Computed values

PBEsol on HSE06 bands with spin–orbit coupling run on Al3NPAs (Imm2, orthorhombic) (remark: doubtful) finished: out-of-plane electron mobility at 300 K under in-plane strain = 1241 cm²/(V s)